With r2SCAN+rVV10, we obtain for K3NaBe2F8 [P-3m1] an atomic volume of 13 Å^3/atom.
Calculations on Zr3InN [Pm-3m] with r²SCAN yield a formation energy per atom of -1.0 eV/atom.
With r2SCAN+rVV10, we obtain for Na2F [R-3m] a density of 1.89 g/cm³, a cohesive energy of 2.92 eV/atom and a density of states at the Fermi level of 0.139 per eV per atom.
Calculations on Cs2AgYF6 [Fm-3m] with DD-RSH-CAM with spin-orbit coupling yield a theoretical electronic band gap of 9.0 eV.
With r2SCAN+rVV10, we obtain for Rb2Hg3Se4 [Cm] an electron DOS mass of 0.17 m0, a minimum directional electron effective mass of 0.14 m0, a heaviest principal electron mass of 0.30 m0, an energy of the next band above the CBM at the same k-point, relative to the CBM of 1.06 eV, a hole density-of-states effective mass of 3.13 m0 and a hole effective mass in the lightest direction of 0.44 m0.
With r²SCAN, we obtain for Y2O2(C2O4) [C2/m] an atomic volume of 12 Å^3/atom.
Calculations on ZrV2O6F2 [C2/m] with r2SCAN+D4 yield an atomic volume of 15 Å^3/atom.
Calculations on Hg3SbS4Cl [P63mc] with r²SCAN yield a pressure derivative of the average refractive index (dn/dP) of 81.18 10⁻³ per GPa, a largest stress-optical coefficient of 41.01 per TPa, a max. AOFM for longitudinal acoustic waves of 729.72 10⁻¹⁵ s³/kg and a maximum Brillouin figure of merit n⁷p²/(ρv) of 2543.3 10⁻⁹ m² s/kg.
Calculations on IrPdP6 [C2/m] with r²SCAN yield a density of 6.05 g/cm³, a decomposition energy (negative if stable) of 73 meV per atom, a cohesive energy of 4.43 eV/atom and a density of states at the Fermi level of 0.33 per eV per atom.
Calculations on CuBSeS [Cc] (carriers: holes) with full matrix elements in PBEsol, on HSE06's bands yield a mobility of holes computed using the full matrix elements of 690 cm² V⁻¹ s⁻¹.
Calculations on Ti3SnO [Pm-3m] with r²SCAN yield an atomic volume of 15 Å^3/atom.
With r2SCAN+rVV10, we obtain for SeO2 [Pna21] a formation energy per atom of -0.7 eV/atom. In experiments on SeO2 (P42/mbc), the formation enthalpy is -225.4 kJ/mol (298 K).
With r2SCAN+rVV10, we obtain for RbInSBr2 [Cmce] an incompressibility of 16 GPa.
With r²SCAN, we obtain for Lu2AgAuO4 [P2/m] a density of 9.56 g/cm³, a decomposition energy (negative if stable) of 32 meV per atom and a cohesive energy of 5.74 eV/atom.
Calculations on NaHSe (sodium hydrogen selenide) [R3m] with r²SCAN yield an electron DOS mass of 0.29 m0, a minimum directional electron effective mass of 0.27 m0, a heaviest principal electron mass of 0.34 m0, an energy of the next band above the CBM at the same k-point, relative to the CBM of 3.65 eV, a hole density-of-states effective mass of 5.32 m0 and a hole effective mass in the lightest direction of 0.95 m0.
Calculations on Mg2HfB6 [P6/mmm] with r2SCAN+rVV10, from the optical spectrum yield a plasma frequency of the conduction electrons of 5.18 eV.
Calculations on CsGeF3 [R3m] with HSE yield a theoretical electronic band gap of 5.0 eV.
Calculations on WP4 [C2/c] with rev-vdW-DF2 yield a density of 6.25 g/cm³, a decomposition energy (negative if stable) of -19 meV per atom and a density of states at the Fermi level of 0.10 per eV per atom.
With a calculation of effective masses (r2SCAN on HSE06's structure, without spin-orbit coupling), we obtain for double perovskite Ba2ZnMoO6 a hole effective mass in the lightest direction of 1.03 m0, a highest hole effective mass in any crystal direction of 1.03 m0, a splitting between the top two valence bands at the VBM of 0.36 eV, a minimum energy separation to the next conduction band for states near the CBM of 0.66 eV, a closest approach in energy of the top valence band to the next lower band around the VBM of 0.00 eV and an energy separation between the CBM and the opposite-spin conduction band edge of 0.00 eV.
Calculations on CaAlCH [P4/nmm] with r²SCAN yield a formation energy per atom of -0.4 eV/atom.
With r2SCAN+rVV10, we obtain for HfGe2Te4Se [Cmcm] a density of 6.48 g/cm³ and a cohesive energy of 3.89 eV/atom.
With r²SCAN, we obtain for Mo6ReTc [P4/mmm] an atomic volume of 15 Å^3/atom.
Calculations on Ce2SbON [Cmme] (temperature: 300) with r²SCAN yield a lattice thermal conductivity along the most conductive direction at 300 K (BTE, r2SCAN) of 9.51 W m⁻¹ K⁻¹, a r2SCAN phonon thermal conductivity κ_ph in the direction of poorest heat conduction at 300 K of 2.67 W m⁻¹ K⁻¹, a κ_L,max/κ_L,min (r2SCAN, 300 K) of 3.6, a lattice contribution to the thermal conductivity at 300 K (directional average, single isotope per element, r2SCAN + BTE) of 6.90 W m⁻¹ K⁻¹, an average relative linewidth ⟨Γ/ω⟩ at 300 K from the r2SCAN phonon Boltzmann equation of 1.5 % and a relative coherence contribution to the lattice thermal conductivity at 300 K (BTE, r2SCAN) of 2 %.
With r²SCAN, we obtain for LaCoGe3 [I4mm] a ρ_ph(300 K) along the best-conducting direction (r2SCAN) of 23.75 micro-ohm cm, a r2SCAN electrical resistivity anisotropy ratio (max/min) of 1.17, a resistivity due to phonon scattering at 77 K, calculated with Ziman's formula of 3.99 micro-ohm cm, a temperature coefficient of resistivity (TCR) due to electron-phonon scattering at 300 K, calculated with r2SCAN of 0.364 % per K, a Drude mean free time of electrons at 300 K from the r2SCAN functional of 15.2 fs and a plasma energy ħω_p (r2SCAN) of 3.49 eV.
With r²SCAN, we obtain for CaMgIn4 [P4/mmm] a net magnetization of 0.0 μB/atom.
With linear response in PBEsol, we obtain for AuCdSb [F-43m] an electron-phonon interaction constant λ of 0.42.
Calculations on Pb3V2O8 (lead orthovanadate) [P-1] with r²SCAN yield a pressure derivative of the average refractive index (dn/dP) of 28.64 10⁻³ per GPa, a max. AOFM for longitudinal acoustic waves of 63.39 10⁻¹⁵ s³/kg and a maximum Brillouin figure of merit n⁷p²/(ρv) of 872.7 10⁻⁹ m² s/kg.
Calculations on Ba4Mg3Ge20 [Pm-3n] with r²SCAN yield an atomic volume of 24 Å^3/atom.
With r²SCAN, we obtain for AlPN2 [P21] a theoretical electronic band gap of 2.2 eV.
With r2SCAN+D4, we obtain for Sb3AsO2S4 [P-1] a net magnetization of 0.0 μB/atom.
Calculations on NaAlSe2 [I4/mcm] with the Wannier-Mott model (on r2SCAN's masses and permittivity) yield an exciton Bohr radius (Wannier-Mott model) of 12.7 Å and an exciton binding energy in the hydrogenic Wannier model of 0.108 eV.
With GGA-PBE, we obtain for ZrNi4Be8 [I4/mmm] a density of 5.16 g/cm³, a decomposition energy (negative if stable) of 65 meV per atom, a cohesive energy of 4.56 eV/atom and a density of states at the Fermi level of 0.60 per eV per atom.